Calculated properties

SCAN+rVV10 run on cubic PdAlSn in F4̄3m, cubic (remark: doubtful: it includes the strain energy of another functional's geometry) finished: E_mix (ref. PdAl₂ and PdSn₂, both Fm3̄m) = -15.18 meV per atom